A (10-10)-oriented slab of YRhZn (~12 Å thick, indexed on the ordered crystal's axes, outermost Rh replaced by Pd) was studied in BEEF-vdW, where its E_vac − E_F equals 3.31 eV.